Computed values

At the PET-OMat-S (machine-learned potential) level, Fe2PdMn2Co4 [C2/m] shows a ΔH_mix relative to Fe2PdMn6 (C2/m) and Fe2PdCo6 (C2/m) of 16.85 meV/atom.